Compound; Symmetry; Method; Effective mass of electrons [m_e]
GdTa4O12; Pm; r²SCAN; 5.60